{"formula": "Cs2PbF6", "sg": "Fm-3m", "xc": "revTPSS", "calculated minimum direct band gap [eV]": 4.204}